Relaxed structures from a DFT study of these cases:
- an S vacancy with added O near the interface of amorphous SiO2 on monolayer MoS2
- an S vacancy near the interface of amorphous SiO2 on monolayer MoS2

They can include metastable forms and reference structures, such as a clean host or a free molecule. Learned potentials proposed many of the starting structures, and made any amorphous part.

A periodic cell (H8Mo16O87S31Si41, charge -2), relaxed in r2SCAN+rVV10:
183
Lattice="12.6898 0 0 0 10.9897 0 0 0 22.2049" pbc="T T T"
S 2.329 2.694 1.351
S 5.507 2.685 1.511
S 8.672 2.692 1.546
S 11.843 2.689 1.514
S 0.762 5.449 1.496
S 3.909 5.432 1.502
S 7.101 5.433 1.526
S 5.5 8.187 1.545
S 0.73 10.945 1.512
S 3.929 10.949 1.494
S 7.09 10.928 1.55
S 10.266 10.937 1.533
S 10.265 5.436 1.559
S 2.324 8.194 1.556
S 8.669 8.187 1.569
S 11.841 8.19 1.553
Mo 0.81 1.814 3.008
Mo 3.849 1.803 3.002
Mo 2.316 4.451 3.006
Mo 7.075 1.774 3.09
Mo 10.262 1.766 3.085
Mo 5.514 4.526 3.065
Mo 8.655 4.516 3.101
Mo 11.897 4.531 3.068
Mo 0.734 7.24 3.087
Mo 3.906 7.249 3.077
Mo 7.068 7.235 3.097
Mo 10.271 7.273 3.106
Mo 5.468 10.036 3.084
Mo 8.693 10.043 3.104
Mo 11.845 10.036 3.089
Mo 2.349 10.07 3.064
O 2.336 2.695 4.064
S 0.775 0.016 4.612
S 3.887 0.029 4.614
S 5.431 2.688 4.605
S 8.674 2.683 4.645
S 11.922 2.691 4.598
S 0.802 5.385 4.625
S 3.876 5.379 4.599
S 10.288 5.424 4.631
S 2.328 8.206 4.616
S 5.48 8.184 4.623
S 8.659 8.181 4.642
S 11.868 8.196 4.648
S 7.068 10.938 4.641
S 10.281 10.945 4.644
S 7.073 5.42 4.655
H 10.955 0.978 6.521
H 4.924 8.94 6.642
H 10.99 6.41 6.701
O 4.633 9.405 7.442
O 11.033 1.232 7.451
O 10.931 3.945 7.699
O 10.989 6.593 7.657
H 10.255 8.26 7.673
O 9.712 9.066 7.724
O 0.614 2.724 7.89
O 7.229 9.875 8.011
Si 11.672 2.557 8.063
Si 5.682 10.088 8.439
O 5.286 0.661 8.64
Si 10.813 5.282 8.601
Si 8.456 9.079 8.712
O 3.117 2.192 8.833
Si 1.558 2.381 9.167
O 7.999 7.584 9.159
O 9.347 5.317 9.302
O 5.536 3.124 9.449
Si 4.573 1.833 9.462
O 6.622 5.418 9.509
O 11.455 2.341 9.689
O 12.003 5.264 9.707
O 0.974 0.977 9.801
Si 8.039 6.131 9.817
O 5.576 9.403 9.908
O 8.8 9.835 10.106
O 1.332 3.557 10.29
Si 5.545 4.5 10.281
O 4.048 5.094 10.277
O 1.678 6.141 10.438
O 11.253 10.799 10.449
Si 12.183 1.129 10.473
Si 0.59 4.954 10.636
O 3.813 7.622 10.7
O 4.41 1.514 11.049
Si 3.169 6.204 11.041
Si 9.738 10.728 11.021
O 9.133 1.255 11.123
Si 4.588 8.957 11.074
O 8.103 6.093 11.445
O 3.469 10.098 11.351
O 5.882 4.363 11.874
O 12.48 1.519 12.028
O 10.562 6.022 11.995
Si 3.771 0.501 12.121
O 9.165 3.687 12.193
O 0.193 5.034 12.232
O 7.009 2.145 12.415
Si 8.634 2.163 12.363
Si 9.157 5.312 12.373
O 5.503 8.759 12.409
O 0.768 10.104 12.521
O 9.758 10.117 12.538
O 2.408 1.155 12.682
O 3.134 5.98 12.663
O 12.547 7.642 12.749
Si 0.874 0.698 12.895
Si 11.905 6.162 12.878
Si 6.09 3.306 13.066
O 4.824 0.126 13.305
Si 0.715 8.798 13.466
Si 5.82 9.858 13.56
O 7.346 10.356 13.555
O 9.107 1.365 13.716
O 4.691 2.798 13.716
O 2.231 8.244 13.705
Si 8.903 10.731 13.78
O 8.908 5.613 13.935
Si 2.811 6.763 14.041
O 6.92 3.917 14.33
O 0.49 0.903 14.443
O 11.455 6.005 14.434
O 1.657 6.039 14.948
O 4.189 6.872 14.902
O 0.079 9.304 14.886
O 5.542 9.169 14.986
Si 9.957 6.067 15.072
Si 4.106 2.869 15.233
O 2.855 3.857 15.241
O 9.431 10.123 15.163
O 9.398 7.512 15.529
Si 0.323 10.755 15.582
O 3.624 1.419 15.752
Si 6.815 3.699 15.936
Si 4.854 7.997 15.856
Si 1.867 4.847 16.035
O 5.241 3.461 16.234
O 9.983 5.031 16.31
Si 9.302 8.948 16.263
O 7.635 2.37 16.405
O 1.699 10.704 16.421
O 11.828 0.263 16.514
O 0.56 3.987 16.505
O 3.69 8.681 16.748
O 7.429 4.941 16.781
O 5.986 7.429 16.885
Si 2.716 0.847 16.963
O 7.895 9.185 17.057
O 10.567 8.982 17.244
O 2.529 5.444 17.393
Si 8.9 4.939 17.516
O 9.653 1.144 17.563
O 1.895 2.038 17.671
Si 8.405 2.12 17.826
Si 11.206 0.875 17.867
Si 0.656 3.073 17.873
Si 6.728 8.447 17.94
O 3.672 0.087 18.013
O 11.999 2.251 18.208
Si 3.888 9.475 18.154
O 9.009 3.547 18.324
O 9.211 6.182 18.465
O 5.488 9.352 18.523
O 0.032 8.572 18.682
Si 11.201 9.136 18.727
H 6.748 0.893 18.777
O 7.413 1.56 18.961
Si 2.162 5.275 18.985
O 11.301 10.74 19.035
O 1.039 4.086 19.072
O 2.763 8.885 19.143
O 7.484 7.879 19.238
O 1.518 6.624 19.567
Si 1.334 8.229 19.614
O 3.535 4.889 19.732
Si 8.938 7.252 19.651
O 10.152 8.352 19.688
H 3.588 4.916 20.693
O 8.841 6.46 21.028
O 0.924 8.793 21.051
H 1.479 8.636 21.834
H 8.855 6.936 21.872

A periodic cell (H8Mo16O87S31Si41, charge +2), relaxed in r2SCAN+rVV10:
183
Lattice="12.6898 0 0 0 10.9897 0 0 0 22.2049" pbc="T T T"
S 2.54 2.731 1.329
S 5.712 2.717 1.509
S 8.881 2.721 1.536
S 12.055 2.715 1.492
S 0.966 5.483 1.488
S 4.118 5.481 1.502
S 7.294 5.473 1.531
S 10.462 5.479 1.516
S 2.549 8.22 1.524
S 5.707 8.229 1.532
S 8.88 8.23 1.534
S 12.052 8.219 1.534
S 0.945 10.976 1.504
S 4.133 10.979 1.502
S 7.294 10.969 1.54
S 10.462 10.961 1.528
Mo 1.018 1.855 2.996
Mo 4.055 1.854 3.001
Mo 2.536 4.485 2.994
Mo 12.067 4.557 3.04
Mo 7.287 1.812 3.084
Mo 10.482 1.807 3.073
Mo 5.693 4.551 3.06
Mo 8.885 4.556 3.078
Mo 0.962 7.301 3.062
Mo 4.118 7.3 3.076
Mo 7.295 7.307 3.076
Mo 10.465 7.303 3.078
Mo 2.54 10.067 3.055
Mo 5.694 10.067 3.083
Mo 8.876 10.052 3.089
Mo 12.063 10.059 3.071
O 2.537 2.731 4.038
S 0.979 0.044 4.591
S 4.089 0.05 4.592
S 5.642 2.723 4.599
S 8.894 2.724 4.628
S 12.124 2.732 4.569
S 0.989 5.422 4.584
S 4.081 5.42 4.595
S 7.284 5.465 4.623
S 10.486 5.464 4.616
S 2.538 8.232 4.618
S 5.703 8.222 4.622
S 8.878 8.213 4.633
S 12.069 8.218 4.621
S 7.284 10.974 4.638
S 10.477 10.967 4.614
O 11.111 1.467 7.061
O 4.526 9.537 7.295
H 4.282 8.615 7.416
H 10.732 0.684 7.476
O 9.568 9.104 7.633
O 10.961 4.044 7.653
H 10.14 8.318 7.686
O 0.612 2.789 7.908
O 11.101 6.724 7.894
O 7.103 9.854 7.939
Si 11.672 2.64 8.043
H 12.003 7.04 8.016
Si 5.571 10.101 8.422
O 5.235 0.675 8.622
Si 10.808 5.305 8.683
Si 8.329 9.085 8.689
O 3.063 2.155 8.843
O 7.939 7.571 9.094
Si 1.514 2.347 9.209
O 9.281 5.334 9.187
O 5.477 3.135 9.43
Si 4.527 1.841 9.492
O 6.571 5.413 9.49
O 11.342 2.263 9.594
O 0.862 0.924 9.713
O 11.957 5.12 9.794
Si 7.987 6.126 9.796
O 5.432 9.28 9.794
O 8.681 9.861 10.05
Si 5.501 4.501 10.295
O 4.01 5.113 10.265
Si 12.088 1.074 10.43
O 1.271 3.452 10.383
O 1.607 6.048 10.443
O 11.129 10.763 10.355
Si 0.549 4.86 10.746
O 3.649 7.632 10.678
Si 4.476 8.941 11.045
Si 9.633 10.715 11.009
O 9.055 1.246 11.105
O 4.383 1.521 11.066
Si 3.098 6.18 11.056
O 3.411 10.132 11.275
O 8.1 6.085 11.406
O 5.84 4.359 11.878
O 12.385 1.462 11.972
O 10.539 5.971 12.008
Si 3.699 0.501 12.118
O 9.1 3.666 12.174
O 0.156 4.982 12.324
O 5.43 8.762 12.342
O 6.938 2.135 12.425
Si 8.562 2.147 12.367
Si 9.118 5.287 12.374
O 0.699 10.074 12.5
O 9.67 10.082 12.504
O 2.315 1.154 12.621
O 3.081 5.96 12.666
O 12.505 7.604 12.762
Si 0.793 0.669 12.867
Si 11.857 6.134 12.932
Si 6.025 3.298 13.082
O 4.722 0.089 13.309
Si 0.663 8.778 13.467
Si 5.745 9.833 13.531
O 7.265 10.345 13.509
O 9.049 1.329 13.7
O 4.614 2.803 13.721
O 2.186 8.237 13.693
Si 8.822 10.698 13.762
O 8.838 5.594 13.925
Si 2.74 6.748 14.043
O 0.415 0.891 14.413
O 6.851 3.899 14.352
O 11.374 6.003 14.475
O 1.557 6.033 14.919
O 4.106 6.834 14.923
O 5.5 9.107 14.941
O 0.029 9.296 14.884
Si 9.867 6.039 15.086
O 9.338 10.075 15.145
Si 4.031 2.865 15.241
O 2.815 3.895 15.291
O 9.281 7.466 15.566
Si 0.233 10.758 15.566
O 3.506 1.419 15.731
Si 4.789 7.974 15.841
Si 6.749 3.662 15.952
Si 1.766 4.862 16.026
O 5.181 3.396 16.265
O 9.89 4.992 16.32
Si 9.215 8.917 16.259
O 7.602 2.349 16.417
O 11.703 0.253 16.472
O 0.481 3.967 16.498
O 1.571 10.74 16.47
O 3.634 8.703 16.718
O 7.336 4.905 16.825
O 5.905 7.418 16.899
Si 2.628 0.863 16.967
O 7.834 9.172 17.099
O 10.497 8.941 17.237
O 2.363 5.521 17.398
Si 8.818 4.902 17.525
O 9.574 1.096 17.661
O 1.865 2.074 17.721
Si 11.145 0.843 17.857
Si 8.334 2.098 17.852
Si 0.582 3.067 17.868
Si 6.646 8.436 17.945
O 3.598 0.097 18.01
Si 3.824 9.486 18.121
O 11.949 2.208 18.218
O 8.93 3.527 18.372
O 9.135 6.139 18.499
O 5.412 9.344 18.542
H 6.668 0.873 18.73
O 12.653 8.486 18.731
Si 11.143 9.09 18.701
O 7.293 1.563 18.972
Si 2.06 5.274 18.984
O 11.3 10.689 19.024
O 0.925 4.099 19.079
O 2.687 8.893 19.117
H 4.011 4.258 19.328
O 7.394 7.847 19.261
Si 8.868 7.257 19.627
Si 1.304 8.195 19.615
O 1.51 6.602 19.719
O 10.092 8.333 19.706
O 3.42 4.87 19.774
O 8.811 6.595 21.117
O 1.01 8.745 21.134
H 8.197 5.859 21.191
H 0.789 9.681 21.169

A periodic cell (H8Mo16O87S31Si41, charge +1, net moment 1 μB), relaxed in r2SCAN+rVV10:
183
Lattice="12.6898 0 0 0 10.9897 0 0 0 22.2049" pbc="T T T"
S 2.532 2.724 1.365
S 5.704 2.708 1.528
S 12.051 2.705 1.516
S 0.96 5.475 1.517
S 4.11 5.471 1.527
S 10.458 5.469 1.537
S 10.458 10.949 1.549
S 0.938 10.969 1.53
S 4.124 10.97 1.529
S 8.875 2.709 1.553
S 7.287 5.461 1.55
S 2.545 8.213 1.566
S 5.7 8.218 1.557
S 8.876 8.22 1.557
S 12.047 8.209 1.558
S 7.286 10.957 1.559
Mo 1.012 1.845 3.026
Mo 4.051 1.846 3.027
Mo 2.531 4.478 3.026
Mo 7.279 1.801 3.105
Mo 10.475 1.796 3.095
Mo 5.687 4.54 3.085
Mo 8.88 4.543 3.099
Mo 12.062 4.546 3.067
Mo 0.952 7.288 3.098
Mo 4.115 7.287 3.106
Mo 7.289 7.295 3.1
Mo 10.461 7.293 3.104
Mo 8.87 10.041 3.111
Mo 2.532 10.068 3.091
Mo 5.69 10.058 3.109
Mo 12.057 10.05 3.099
O 2.53 2.723 4.083
S 0.969 0.039 4.629
S 4.085 0.047 4.626
S 5.637 2.713 4.629
S 12.116 2.723 4.6
S 0.979 5.41 4.621
S 4.077 5.409 4.63
S 7.279 5.452 4.648
S 10.478 5.451 4.641
S 10.466 10.955 4.641
S 8.884 2.713 4.654
S 2.532 8.224 4.651
S 5.701 8.21 4.653
S 8.872 8.201 4.66
S 12.059 8.209 4.655
S 7.278 10.966 4.665
O 11.104 1.43 7.103
H 4.505 8.582 7.25
O 4.535 9.537 7.348
H 10.73 0.637 7.5
O 10.949 4.019 7.667
H 11.978 6.935 7.729
H 10.165 8.349 7.702
O 9.614 9.152 7.702
O 0.602 2.779 7.922
O 11.052 6.705 7.856
O 7.127 9.868 7.977
Si 11.662 2.618 8.053
Si 5.591 10.105 8.448
O 5.232 0.675 8.641
Si 10.802 5.298 8.667
Si 8.352 9.098 8.719
O 3.059 2.161 8.853
O 7.958 7.578 9.1
Si 1.51 2.353 9.215
O 9.285 5.332 9.205
O 5.475 3.14 9.426
Si 4.524 1.846 9.493
O 6.573 5.423 9.48
O 11.344 2.27 9.619
O 0.869 0.932 9.745
O 11.959 5.138 9.78
Si 7.991 6.13 9.792
O 5.478 9.311 9.844
O 8.682 9.85 10.105
O 4.009 5.128 10.247
Si 5.498 4.513 10.277
Si 12.091 1.084 10.45
O 1.275 3.471 10.383
O 1.609 6.067 10.441
O 11.139 10.767 10.387
Si 0.548 4.878 10.731
O 3.661 7.646 10.669
Si 3.102 6.197 11.04
Si 9.644 10.716 11.038
O 9.066 1.249 11.126
O 4.382 1.536 11.073
Si 4.486 8.951 11.056
O 3.415 10.14 11.285
O 8.088 6.087 11.406
O 5.832 4.369 11.862
O 12.386 1.48 11.992
O 10.53 5.983 12.002
Si 3.704 0.512 12.122
O 9.102 3.674 12.183
O 0.151 4.999 12.311
O 6.939 2.146 12.415
Si 8.562 2.155 12.375
Si 9.111 5.297 12.371
O 5.411 8.754 12.374
O 0.697 10.089 12.5
O 9.685 10.099 12.541
O 2.32 1.161 12.635
O 3.095 5.976 12.653
O 12.495 7.619 12.753
Si 0.796 0.681 12.876
Si 11.85 6.146 12.922
Si 6.018 3.308 13.062
O 4.726 0.099 13.314
Si 0.658 8.788 13.458
Si 5.74 9.837 13.545
O 7.262 10.345 13.514
O 9.031 1.345 13.719
O 4.613 2.797 13.697
O 2.182 8.246 13.679
Si 8.815 10.712 13.783
O 8.832 5.608 13.921
Si 2.74 6.759 14.027
O 6.833 3.922 14.333
O 0.418 0.895 14.422
O 11.368 6.015 14.466
O 1.552 6.036 14.889
O 4.098 6.853 14.92
O 0.025 9.296 14.878
O 5.495 9.125 14.963
Si 9.861 6.055 15.081
Si 4.014 2.867 15.209
O 2.773 3.869 15.214
O 9.317 10.096 15.173
O 9.277 7.485 15.551
Si 0.233 10.754 15.569
O 3.513 1.419 15.717
Si 6.72 3.691 15.934
Si 4.775 7.987 15.85
Si 1.754 4.847 15.978
O 5.145 3.44 16.233
O 9.876 5.01 16.314
Si 9.206 8.923 16.274
O 7.555 2.37 16.401
O 11.704 0.244 16.473
O 0.46 3.97 16.456
O 1.579 10.732 16.459
O 3.62 8.713 16.726
O 7.317 4.932 16.801
O 5.886 7.421 16.908
Si 2.626 0.868 16.951
O 7.824 9.164 17.113
O 10.488 8.941 17.245
O 2.391 5.476 17.34
Si 8.795 4.925 17.515
O 9.557 1.132 17.59
O 1.846 2.082 17.678
Si 11.118 0.857 17.838
Si 8.31 2.115 17.825
Si 0.564 3.076 17.833
O 3.598 0.116 18
Si 6.63 8.435 17.958
Si 3.816 9.504 18.127
O 11.928 2.224 18.183
O 8.896 3.544 18.35
O 9.109 6.163 18.483
O 5.404 9.362 18.54
H 6.696 0.835 18.733
Si 11.109 9.116 18.723
O 12.619 8.521 18.755
Si 2.062 5.275 18.93
O 7.29 1.558 18.951
O 0.919 4.109 19.033
O 11.229 10.72 19.016
O 2.687 8.919 19.13
O 7.36 7.84 19.276
H 3.965 4.201 19.377
O 1.505 6.624 19.598
Si 8.842 7.258 19.64
Si 1.287 8.222 19.601
O 3.408 4.89 19.747
O 10.054 8.346 19.707
O 8.806 6.591 21.116
O 0.962 8.784 21.09
H 8.104 5.955 21.283
H 1.734 8.939 21.643

A periodic cell (H8Mo16O87S31Si41, charge -1, net moment 1 μB), relaxed in r2SCAN+rVV10:
183
Lattice="12.6898 0 0 0 10.9897 0 0 0 22.2049" pbc="T T T"
S 2.393 2.857 1.312
S 0.795 0.113 1.473
S 3.987 0.114 1.465
S 7.153 0.104 1.498
S 10.325 0.1 1.504
S 5.573 2.839 1.466
S 8.745 2.847 1.503
S 11.914 2.843 1.469
S 0.823 5.611 1.469
S 3.972 5.599 1.465
S 7.163 5.593 1.498
S 10.338 5.602 1.51
S 2.4 8.349 1.516
S 5.568 8.346 1.5
S 8.749 8.354 1.508
S 11.908 8.351 1.514
Mo 7.143 1.934 3.048
Mo 10.339 1.935 3.05
Mo 0.877 1.975 2.969
Mo 3.917 1.976 2.964
Mo 2.396 4.611 2.971
Mo 5.55 4.67 3.021
Mo 11.94 4.678 3.027
Mo 3.975 7.411 3.043
Mo 7.16 7.426 3.047
Mo 2.394 10.208 3.029
Mo 5.554 10.194 3.043
Mo 8.748 4.674 3.057
Mo 0.811 7.423 3.053
Mo 10.333 7.437 3.063
Mo 8.731 10.177 3.057
Mo 11.921 10.191 3.057
O 2.4 2.855 4.032
S 7.136 0.111 4.607
S 10.321 0.102 4.592
S 0.842 0.177 4.578
S 3.949 0.182 4.565
S 5.497 2.845 4.569
S 8.743 2.843 4.608
S 11.992 2.852 4.559
S 0.857 5.546 4.576
S 3.942 5.539 4.57
S 7.138 5.583 4.59
S 10.356 5.587 4.596
S 5.56 8.339 4.579
S 8.734 8.342 4.611
S 2.4 8.364 4.591
S 11.929 8.353 4.617
H 4.95 9 6.617
H 11.043 6.391 6.792
H 10.565 0.784 7.147
O 11.409 1.243 7.153
O 4.651 9.583 7.329
O 10.948 3.884 7.696
O 11.015 6.544 7.749
H 10.321 8.356 7.754
O 9.735 9.129 7.783
Si 11.752 2.526 8.049
O 0.684 2.75 7.956
O 7.236 9.834 8.039
Si 5.685 10.069 8.453
Si 10.813 5.197 8.644
O 5.345 0.628 8.783
Si 8.457 9.044 8.759
O 3.139 2.122 8.92
O 8.064 7.519 9.13
Si 1.581 2.321 9.243
O 9.329 5.218 9.303
O 5.538 3.118 9.487
O 6.607 5.412 9.524
Si 4.601 1.814 9.559
O 11.416 2.217 9.634
O 0.955 0.899 9.792
O 11.978 5.115 9.769
Si 8.049 6.077 9.82
O 5.513 9.225 9.824
O 8.755 9.771 10.177
Si 5.539 4.499 10.315
O 4.047 5.105 10.296
O 1.322 3.45 10.403
O 11.217 10.714 10.444
Si 12.161 1.037 10.46
O 1.635 6.043 10.469
Si 0.567 4.851 10.713
O 3.67 7.625 10.754
Si 3.121 6.165 11.075
Si 4.539 8.92 11.051
Si 9.72 10.665 11.074
O 9.127 1.198 11.156
O 4.442 1.546 11.154
O 3.495 10.134 11.296
O 8.114 6.052 11.445
O 5.87 4.35 11.907
O 12.447 1.441 12.012
O 10.56 5.977 12.021
Si 3.768 0.486 12.162
O 9.163 3.639 12.201
O 0.17 4.961 12.303
O 6.995 2.119 12.424
Si 8.62 2.121 12.388
Si 9.154 5.263 12.384
O 5.479 8.732 12.368
O 0.765 10.047 12.529
O 9.764 10.074 12.592
O 2.38 1.118 12.689
O 3.106 5.921 12.691
O 12.55 7.583 12.773
Si 0.85 0.643 12.897
Si 11.891 6.114 12.924
Si 6.069 3.27 13.084
O 4.777 0.05 13.361
Si 0.71 8.748 13.485
O 7.32 10.323 13.518
Si 5.804 9.794 13.551
O 9.077 1.323 13.746
O 4.669 2.753 13.731
O 2.227 8.201 13.729
Si 8.869 10.689 13.809
O 8.88 5.559 13.941
Si 2.783 6.71 14.066
O 0.458 0.855 14.442
O 6.891 3.865 14.359
O 11.418 5.981 14.473
O 4.156 6.805 14.938
O 0.063 9.259 14.898
O 1.609 5.996 14.953
O 5.589 9.052 14.961
Si 9.911 6.021 15.09
Si 4.07 2.823 15.242
O 9.344 10.076 15.208
O 2.833 3.829 15.253
O 9.324 7.458 15.543
Si 0.273 10.717 15.589
O 3.559 1.377 15.744
Si 4.843 7.941 15.861
Si 6.78 3.638 15.961
Si 1.818 4.801 16.036
O 5.207 3.386 16.261
O 9.934 4.98 16.324
Si 9.246 8.885 16.291
O 7.618 2.322 16.434
O 11.745 0.214 16.488
O 0.518 3.923 16.497
O 1.623 10.691 16.474
O 3.691 8.694 16.714
O 7.377 4.887 16.812
O 5.936 7.369 16.932
Si 2.673 0.82 16.977
O 7.864 9.113 17.131
O 10.534 8.908 17.245
O 2.456 5.407 17.402
Si 8.854 4.896 17.53
O 9.605 1.082 17.632
O 1.893 2.029 17.708
Si 11.168 0.804 17.871
Si 8.372 2.082 17.864
Si 0.613 3.024 17.873
O 3.646 0.066 18.018
Si 6.678 8.382 17.988
Si 3.864 9.453 18.14
O 11.975 2.173 18.207
O 8.972 3.514 18.357
O 9.156 6.153 18.465
O 5.451 9.313 18.554
O 12.682 8.466 18.682
Si 11.171 9.054 18.724
H 6.816 0.775 18.858
O 7.349 1.561 18.998
Si 2.109 5.216 18.997
O 11.293 10.657 19.027
O 0.968 4.045 19.077
O 2.727 8.85 19.107
O 7.41 7.801 19.304
O 1.544 6.583 19.605
Si 1.316 8.18 19.598
Si 8.89 7.205 19.671
O 10.117 8.283 19.696
H 3.779 3.948 19.813
O 3.433 4.842 19.838
O 0.912 8.782 21.027
O 8.876 6.502 21.105
H 8.072 6.173 21.521
H 1.521 8.692 21.776

A periodic cell (H8Mo16O87S31Si41), relaxed in r2SCAN+rVV10:
183
Lattice="12.6898 0 0 0 10.9897 0 0 0 22.2049" pbc="T T T"
S 2.389 2.733 1.347
S 5.567 2.716 1.498
S 8.739 2.716 1.528
S 11.91 2.715 1.495
S 0.819 5.485 1.497
S 3.966 5.477 1.499
S 7.154 5.471 1.523
S 10.325 5.477 1.522
S 2.401 8.223 1.546
S 5.562 8.225 1.532
S 8.741 8.231 1.54
S 11.906 8.221 1.538
S 0.793 10.979 1.504
S 3.983 10.98 1.498
S 7.149 10.966 1.531
S 10.32 10.96 1.53
Mo 0.872 1.852 3.004
Mo 3.913 1.854 2.999
Mo 2.392 4.486 3.007
Mo 7.14 1.808 3.081
Mo 10.337 1.805 3.079
Mo 5.548 4.548 3.057
Mo 8.743 4.549 3.079
Mo 11.926 4.555 3.051
Mo 0.813 7.299 3.083
Mo 3.973 7.292 3.08
Mo 7.153 7.303 3.081
Mo 10.326 7.303 3.091
Mo 2.391 10.081 3.065
Mo 5.551 10.071 3.082
Mo 8.732 10.052 3.094
Mo 11.917 10.063 3.086
O 2.393 2.731 4.076
S 0.834 0.051 4.616
S 3.942 0.061 4.604
S 5.495 2.722 4.607
S 8.742 2.719 4.639
S 11.982 2.732 4.589
S 0.842 5.42 4.611
S 3.939 5.416 4.609
S 7.138 5.458 4.625
S 10.34 5.456 4.626
S 2.395 8.238 4.632
S 5.557 8.216 4.624
S 8.733 8.213 4.649
S 11.923 8.221 4.647
S 7.134 10.976 4.647
S 10.324 10.967 4.633
H 4.861 8.844 6.809
O 11.169 1.368 7.125
H 11.816 6.705 7.227
O 4.63 9.624 7.324
H 10.795 0.563 7.499
O 10.99 3.97 7.671
H 10.257 8.385 7.716
O 11.038 6.651 7.792
O 9.722 9.195 7.769
O 0.652 2.747 7.93
Si 11.711 2.572 8.049
O 7.213 9.882 8.015
Si 5.668 10.117 8.456
Si 10.841 5.266 8.641
O 5.316 0.675 8.746
Si 8.436 9.105 8.746
O 3.116 2.149 8.883
O 8.048 7.575 9.097
Si 1.561 2.341 9.223
O 9.343 5.308 9.238
O 5.516 3.166 9.446
Si 4.58 1.863 9.535
O 6.626 5.441 9.488
O 11.398 2.251 9.628
O 0.93 0.923 9.776
O 11.997 5.133 9.765
Si 8.053 6.132 9.791
O 5.518 9.273 9.826
O 8.734 9.831 10.159
Si 5.546 4.542 10.286
O 4.064 5.171 10.26
O 1.32 3.471 10.382
O 1.645 6.068 10.447
O 11.197 10.756 10.423
Si 12.146 1.076 10.465
Si 0.583 4.877 10.715
O 3.656 7.684 10.727
Si 4.529 8.971 11.049
O 9.121 1.247 11.145
O 4.426 1.601 11.127
Si 3.131 6.215 11.054
Si 9.702 10.712 11.067
O 3.49 10.191 11.275
O 8.132 6.099 11.41
O 5.876 4.39 11.874
O 12.436 1.483 12.009
O 10.574 6.003 12
Si 3.76 0.542 12.145
O 9.156 3.684 12.186
O 0.185 4.997 12.301
O 6.988 2.162 12.414
Si 8.612 2.167 12.381
Si 9.159 5.308 12.366
O 5.46 8.777 12.368
O 0.759 10.093 12.515
O 9.745 10.115 12.58
O 2.37 1.169 12.672
O 3.122 5.968 12.666
O 12.554 7.621 12.753
Si 0.845 0.686 12.892
Si 11.899 6.152 12.913
Si 6.065 3.321 13.065
O 4.773 0.108 13.339
Si 0.71 8.789 13.468
Si 5.789 9.845 13.549
O 7.309 10.362 13.521
O 9.07 1.366 13.736
O 4.664 2.806 13.709
O 2.231 8.246 13.702
Si 8.858 10.732 13.804
O 8.88 5.617 13.918
Si 2.785 6.755 14.041
O 6.884 3.926 14.338
O 0.453 0.895 14.436
O 11.416 6.027 14.459
O 1.601 6.036 14.913
O 4.149 6.847 14.925
O 0.068 9.295 14.884
O 5.554 9.114 14.961
Si 9.909 6.07 15.074
Si 4.067 2.871 15.222
O 2.822 3.867 15.229
O 9.345 10.121 15.2
O 9.322 7.503 15.535
Si 0.279 10.751 15.579
O 3.569 1.422 15.729
Si 6.773 3.694 15.939
Si 4.826 7.984 15.853
Si 1.805 4.844 15.999
O 5.199 3.444 16.241
O 9.928 5.026 16.306
Si 9.241 8.93 16.282
O 7.61 2.375 16.407
O 11.755 0.238 16.489
O 0.509 3.966 16.472
O 1.634 10.728 16.455
O 3.672 8.717 16.721
O 7.372 4.937 16.8
O 5.93 7.414 16.915
Si 2.678 0.863 16.958
O 7.858 9.159 17.122
O 10.523 8.946 17.248
O 2.445 5.464 17.361
Si 8.851 4.938 17.512
O 9.607 1.134 17.597
O 1.893 2.073 17.684
Si 8.367 2.126 17.832
Si 0.613 3.069 17.847
Si 11.166 0.851 17.855
O 3.646 0.109 18.005
Si 6.671 8.425 17.971
Si 3.856 9.495 18.135
O 11.977 2.218 18.193
O 8.963 3.555 18.341
O 9.16 6.183 18.465
O 5.443 9.349 18.549
O 12.669 8.525 18.706
Si 11.155 9.109 18.724
H 6.779 0.835 18.782
O 7.347 1.588 18.964
O 0.972 4.096 19.048
Si 2.108 5.271 18.954
O 11.27 10.712 19.026
O 2.719 8.907 19.118
O 7.404 7.833 19.286
H 3.948 4.129 19.519
O 1.538 6.624 19.593
Si 1.313 8.222 19.594
Si 8.887 7.25 19.652
O 10.106 8.333 19.705
O 3.446 4.903 19.784
O 8.858 6.567 21.108
O 0.929 8.794 21.052
H 8.079 6.074 21.382
H 1.59 8.719 21.752
